DFT results

## β-Si3N4(0001) surface with OH and NH densities of 6.0 and 6.0 nm⁻², respectively, dichlorobis(cyclopentadienyl)hafnium adsorbed, slab cell with a surface area of 1.50 nm²
transition-state theory on HSE06-D3(BJ)//r2SCAN+rVV10 results
remark: not checked against measurements; the slab has a lower form
Arrhenius activation energy of molecular desorption at 250 °C: 0.77 eV
common logarithm of k_des in s⁻¹ for the molecularly adsorbed species leaving intact at 150 °C: 8.5
common logarithm of k_des in s⁻¹ for the molecularly adsorbed species leaving intact at 250 °C: 10.3
common logarithm of k_des in s⁻¹ for the molecularly adsorbed species leaving intact at 350 °C: 11.5
common logarithm of k_des in s⁻¹ for the molecularly adsorbed species leaving intact at 450 °C: 12.3

## amorphous SiO2 with 4.1 OH/nm², tetrakis(ethylmethylamido)hafnium adsorbed on a full inhibitor layer of butylphosphonic acid (bound by BuPO3H2 + OH* → PC4H10O3* + H2O; 3.4 per nm²), less one molecule per cell,, slab cell with a surface area of 1.45 nm²
transition-state theory on ωB97M-V//r2SCAN+rVV10 results
remark: not checked against measurements; one patch of a glass that a learned potential made; the slab has a lower form; with estimated vibrations
Arrhenius activation energy of molecular desorption at 250 °C: 1.75 eV
common logarithm of k_des in s⁻¹ for the molecularly adsorbed species leaving intact at 150 °C: 3.9
common logarithm of k_des in s⁻¹ for the molecularly adsorbed species leaving intact at 250 °C: 8.0
common logarithm of k_des in s⁻¹ for the molecularly adsorbed species leaving intact at 350 °C: 10.6

## amorphous HfO2 with 6.7 OH/nm², HfCl4 adsorbed on a full inhibitor layer of iodoethane (bound by EtI → C2H5* + I*; 1.7 per nm²), less one molecule per cell,, slab cell with a surface area of 1.19 nm²
transition-state theory on r2SCAN+rVV10 results
remark: not checked against measurements; one patch of a glass that a learned potential made; with estimated vibrations
Arrhenius activation energy of molecular desorption at 250 °C: 2.49 eV
log₁₀ of the Arrhenius prefactor for desorption of the intact molecule, in s⁻¹, at 250 °C: 18.1
common logarithm of k_des in s⁻¹ for the molecularly adsorbed species leaving intact at 150 °C: -11.6
common logarithm of k_des in s⁻¹ for the molecularly adsorbed species leaving intact at 250 °C: -5.9
common logarithm of k_des in s⁻¹ for the molecularly adsorbed species leaving intact at 350 °C: -2.1

## clean Cu(111), tetrakis(ethylmethylamido)hafnium adsorbed on a full inhibitor layer of acetylacetone (enol) (bound by Hacac → C5H7O2* + ½ H2; 2.7 per nm²), less one molecule per cell,, slab cell with a surface area of 1.48 nm²
transition-state theory on rev-vdW-DF2//r2SCAN+rVV10 results
remark: not checked against measurements; with estimated vibrations
Arrhenius activation energy of molecular desorption at 250 °C: 0.86 eV
common logarithm of k_des in s⁻¹ for the molecularly adsorbed species leaving intact at 150 °C: 10.2
common logarithm of k_des in s⁻¹ for the molecularly adsorbed species leaving intact at 250 °C: 12.2

## clean Ru(0001), (benzene)(1,3-cyclohexadiene)ruthenium adsorbed on a full inhibitor layer of bis(dimethylamino)dimethylsilane (bound by SiMe2(NMe2)2 → SiC6H17N2* + ½ H2; 1.9 per nm²), slab cell with a surface area of 1.57 nm²
transition-state theory on r2SCAN+rVV10 results
remark: not checked against measurements; with estimated vibrations
Arrhenius activation energy of molecular desorption at 250 °C: 0.67 eV
log₁₀ of the Arrhenius prefactor for desorption of the intact molecule, in s⁻¹, at 250 °C: 17.9
common logarithm of k_des in s⁻¹ for the molecularly adsorbed species leaving intact at 150 °C: 9.9
common logarithm of k_des in s⁻¹ for the molecularly adsorbed species leaving intact at 250 °C: 11.5
common logarithm of k_des in s⁻¹ for the molecularly adsorbed species leaving intact at 350 °C: 12.5

## bare TiN(100), MoO2Cl2 adsorbed on a full inhibitor layer of 3-hexyne (bound by hexyne → C6H9* + ½ H2; 2.8 per nm²), less one molecule per cell,, 1.78 nm² cell
transition-state theory on optB88-vdW//r2SCAN+rVV10 results
remark: not checked against measurements; its electronic state is in doubt; with estimated vibrations
Arrhenius activation energy of molecular desorption at 400 °C: 3.73 eV
common logarithm of k_des in s⁻¹ for the molecularly adsorbed species leaving intact at 250 °C: -16.8
common logarithm of k_des in s⁻¹ for the molecularly adsorbed species leaving intact at 400 °C: -8.8
common logarithm of k_des in s⁻¹ for the molecularly adsorbed species leaving intact at 550 °C: -3.7

## amorphous Ta2O5 with 4.7 OH/nm², HfCl4 adsorbed on a full inhibitor layer of butylphosphonic acid (bound by BuPO3H2 + OH* → PC4H10O3* + H2O; 4.7 per nm²), less one molecule per cell,, slab cell with a surface area of 1.27 nm²
transition-state theory on HSE06-D3(BJ)//r2SCAN+rVV10 results
remark: not checked against measurements; one patch of a glass that a learned potential made; the reference layer relaxed to a lower form; the slab has a lower form; with estimated vibrations
Arrhenius activation energy of molecular desorption at 250 °C: 1.74 eV
common logarithm of k_des in s⁻¹ for the molecularly adsorbed species leaving intact at 150 °C: -3.3
common logarithm of k_des in s⁻¹ for the molecularly adsorbed species leaving intact at 250 °C: 0.7
common logarithm of k_des in s⁻¹ for the molecularly adsorbed species leaving intact at 350 °C: 3.4

## amorphous-like RuO2 layer on Ru(0001) with 3.8 surface OH per nm² (modelling Ru's native oxide), TiCl4 adsorbed, slab cell with a surface area of 1.57 nm²
transition-state theory on optB88-vdW//r2SCAN+rVV10 results
remark: not checked against measurements; a structure isn't fully relaxed; its electronic state is in doubt; one patch of a glass that a learned potential made; the reference surface relaxed to a lower form
Arrhenius activation energy of molecular desorption at 250 °C: 2.06 eV
common logarithm of k_des in s⁻¹ for the molecularly adsorbed species leaving intact at 150 °C: -7.4
common logarithm of k_des in s⁻¹ for the molecularly adsorbed species leaving intact at 250 °C: -2.7
common logarithm of k_des in s⁻¹ for the molecularly adsorbed species leaving intact at 350 °C: 0.5
common logarithm of k_des in s⁻¹ for the molecularly adsorbed species leaving intact at 450 °C: 2.8

## non-crystalline Al2O3 with an areal fluorine density of 7.2 atoms nm⁻², HfCl4 adsorbed, slab cell with a surface area of 1.11 nm²
transition-state theory on rev-vdW-DF2//r2SCAN+rVV10 results
remark: not checked against measurements; includes a rearrangement of the surface; one patch of a glass that a learned potential made; the slab has a lower form
Arrhenius activation energy of molecular desorption at 250 °C: 1.02 eV
common logarithm of k_des in s⁻¹ for the molecularly adsorbed species leaving intact at 150 °C: 5.7
common logarithm of k_des in s⁻¹ for the molecularly adsorbed species leaving intact at 250 °C: 8.1
common logarithm of k_des in s⁻¹ for the molecularly adsorbed species leaving intact at 350 °C: 9.6
common logarithm of k_des in s⁻¹ for the molecularly adsorbed species leaving intact at 450 °C: 10.7

## pristine C54-TiSi2(001), MoO2Cl2 adsorbed on a full inhibitor layer of acetylacetone (enol) (bound by Hacac → C5H7O2* + H*; 2.6 per nm²), less one molecule per cell,, slab cell with a surface area of 1.57 nm²
transition-state theory on r2SCAN+rVV10 results
remark: not checked against measurements; the slab has a lower form; with estimated vibrations
Arrhenius activation energy of molecular desorption at 400 °C: 4.16 eV
log₁₀ of the Arrhenius prefactor for desorption of the intact molecule, in s⁻¹, at 400 °C: 19.2
common logarithm of k_des in s⁻¹ for the molecularly adsorbed species leaving intact at 250 °C: -20.8
common logarithm of k_des in s⁻¹ for the molecularly adsorbed species leaving intact at 400 °C: -11.9
common logarithm of k_des in s⁻¹ for the molecularly adsorbed species leaving intact at 550 °C: -6.2

## bare Mo(110), MoO2Cl2 adsorbed on a full inhibitor layer of butyl(dimethylamino)dimethylsilane (bound by SiMe2(nBu)(NMe2) → SiC8H20N* + ½ H2; 2.0 per nm²), less one molecule per cell,, 1.54 nm² cell
transition-state theory on rev-vdW-DF2//r2SCAN+rVV10 results
remark: not checked against measurements; with estimated vibrations
Arrhenius activation energy of molecular desorption at 400 °C: 4.46 eV
common logarithm of k_des in s⁻¹ for the molecularly adsorbed species leaving intact at 250 °C: -24.8
common logarithm of k_des in s⁻¹ for the molecularly adsorbed species leaving intact at 400 °C: -15.2
common logarithm of k_des in s⁻¹ for the molecularly adsorbed species leaving intact at 550 °C: -9.1

## bare W(110), pentakis(dimethylamido)tantalum adsorbed on a full inhibitor layer of bis(dimethylamino)dimethylsilane (bound by SiMe2(NMe2)2 → SiC4H12N* + C2H6N*; 1.3 per nm²), less one molecule per cell,, 1.48 nm² cell
transition-state theory on rev-vdW-DF2//r2SCAN+rVV10 results
remark: not checked against measurements; its electronic state is in doubt; with estimated vibrations
Arrhenius activation energy of molecular desorption at 250 °C: 0.93 eV
common logarithm of k_des in s⁻¹ for the molecularly adsorbed species leaving intact at 150 °C: 8.5
common logarithm of k_des in s⁻¹ for the molecularly adsorbed species leaving intact at 250 °C: 10.7
common logarithm of k_des in s⁻¹ for the molecularly adsorbed species leaving intact at 350 °C: 12.1

## bare Co(0001), MoO2Cl2 adsorbed on a full inhibitor layer of ethanol (bound by EtOH → C2H5O* + ½ H2; 5.4 per nm²), less one molecule per cell,, 1.47 nm² cell
transition-state theory on optB88-vdW//r2SCAN+rVV10 results
remark: not checked against measurements; the reference layer relaxed to a lower form; with estimated vibrations
Arrhenius activation energy of molecular desorption at 400 °C: 1.92 eV
common logarithm of k_des in s⁻¹ for the molecularly adsorbed species leaving intact at 250 °C: -1.3
common logarithm of k_des in s⁻¹ for the molecularly adsorbed species leaving intact at 400 °C: 2.9
common logarithm of k_des in s⁻¹ for the molecularly adsorbed species leaving intact at 550 °C: 5.4

## amorphous MoO3 with an OH density of 4.1 nm⁻², as a model of native Mo oxide, HfCl4 adsorbed on a full inhibitor layer of aniline (bound by aniline + OH* → C6H6N* + H2O; 2.7 per nm²), slab cell with a surface area of 1.46 nm²
transition-state theory on rev-vdW-DF2//r2SCAN+rVV10 results
remark: not checked against measurements; one patch of a glass that a learned potential made; with estimated vibrations
Arrhenius activation energy of molecular desorption at 250 °C: 1.03 eV
common logarithm of k_des in s⁻¹ for the molecularly adsorbed species leaving intact at 150 °C: 5.5
common logarithm of k_des in s⁻¹ for the molecularly adsorbed species leaving intact at 250 °C: 7.9
common logarithm of k_des in s⁻¹ for the molecularly adsorbed species leaving intact at 350 °C: 9.5

## a-WO3 with 4.1 OH/nm² (W native oxide model), ethanol adsorbed, slab cell with a surface area of 1.46 nm²
transition-state theory on optB88-vdW//r2SCAN+rVV10 results
remark: not checked against measurements; one patch of a glass that a learned potential made
Arrhenius activation energy of molecular desorption at 250 °C: 0.89 eV
common logarithm of k_des in s⁻¹ for the molecularly adsorbed species leaving intact at 150 °C: 7.2
common logarithm of k_des in s⁻¹ for the molecularly adsorbed species leaving intact at 250 °C: 9.3
common logarithm of k_des in s⁻¹ for the molecularly adsorbed species leaving intact at 350 °C: 10.7
common logarithm of k_des in s⁻¹ for the molecularly adsorbed species leaving intact at 450 °C: 11.6

## clean Pt(111), MoO2Cl2 adsorbed on a full inhibitor layer of acetylacetone (enol) (bound by Hacac → C5H7O2* + ½ H2; 2.4 per nm²), slab cell with a surface area of 1.67 nm²
transition-state theory on r2SCAN+rVV10 results
remark: not checked against measurements; with estimated vibrations
Arrhenius activation energy of molecular desorption at 400 °C: 0.70 eV
log₁₀ of the Arrhenius prefactor for desorption of the intact molecule, in s⁻¹, at 400 °C: 17.4
common logarithm of k_des in s⁻¹ for the molecularly adsorbed species leaving intact at 250 °C: 10.6
common logarithm of k_des in s⁻¹ for the molecularly adsorbed species leaving intact at 400 °C: 12.2
common logarithm of k_des in s⁻¹ for the molecularly adsorbed species leaving intact at 550 °C: 13.1